Calculated properties

Within HSE06, Cs2Tl4SbF9 (Cm) is found to have a calculated energy gap of 4.1 eV.

U3As2P (P-3m1) was studied in r2SCAN (remark: the crystal is unstable), where its negative of the reaction energy with ice equals 1.94 eV per molecule.